Calculated properties

We ran transition-state theory on ωB97M-V//r2SCAN+rVV10 on the reaction O-H* + Ru(EtCp)2 → O-Ru(EtCp)* + EtCpH (Ru(EtCp)2 = bis(ethylcyclopentadienyl)ruthenium) at a full inhibitor layer of dichlorodimethylsilane (bound by SiMe2Cl2 + H* → SiC2H6Cl* + HCl; 2.8 per nm²), less one molecule per cell, on a-SiO₂ slab with 4.1 surface OH per nm² (1.45 nm² cell, gas at 10 Pa) (remark: not checked against measurements; one patch of a glass that a learned potential made; the slab has a lower form; with estimated vibrations) and found that its Arrhenius activation energy of the reaction from the adsorbed state (250 °C) is 2.80 eV, its log10 of the rate constant of the reaction from the adsorbed state in s⁻¹ (250 °C) is -15.9, its log10 of the reverse rate constant in s⁻¹ (250 °C) is 5.8, its Arrhenius activation energy of desorption of the gaseous product (250 °C) is 0.72 eV, its log10 of the rate constant of desorption of the gaseous product in s⁻¹ (250 °C) is 10.8 and its log10 of the reaction probability per collision (250 °C) is -25.7.